DFT results

Task: estimate the r2SCAN result for Sc₂W (I4/mmm).
Answer: average volume per atom 21.2 Å^3/atom

Q: What does r²SCAN+rVV10 give for BiCo₂Hf (P6₃/mmc)?
A: The average volume per atom is 16.6 Å^3/atom.

Task: estimate the r²SCAN+U result for CaFeO₈P₂Sr (P-1).
Answer: average volume per atom 12.7 Å^3/atom

Task: estimate the r²SCAN+rVV10 result for Zr2WO7 (C2/m).
Answer: average volume per atom 14.4 Å^3/atom

Q: What does r2SCAN give for Au₂GeMoO₆ (C2)?
A: The average volume per atom is 14.4 Å^3/atom.

Task: estimate the r2SCAN result for CsK6NaGe4Si4 (P21/c).
Answer: average volume per atom 35.8 Å^3/atom

Task: estimate the r²SCAN+rVV10 result for Al₂MoTe₄ (P422).
Answer: average volume per atom 29.9 Å^3/atom

Task: estimate the r2SCAN result for Ca₃Sb₄Y₂ (Cc).
Answer: average volume per atom 30.1 Å^3/atom

Q: What does r²SCAN+rVV10 give for ordered CuSe₀.₂S₀.₈ (P-3m1)?
A: The average volume per atom is 17.2 Å^3/atom.

Q: What does r²SCAN+U give for Fe₂LaNaO₁₂Os₂Sr₂ (P4/mmm)?
A: The average volume per atom is 12.0 Å^3/atom.

Q: What does r²SCAN+U give for Cu2TcO3 (P63/mcm)?
A: The average volume per atom is 12.2 Å^3/atom.

Q: What does r2SCAN give for FeSnN2 (Pna21)?
A: The average volume per atom is 13.6 Å^3/atom.